Simulation summary

1. Zr2Ag [P4/nmm]: DFT (r2SCAN) real part of the dielectric function at 633 nm 1.1, imaginary part of the dielectric function at 633 nm 18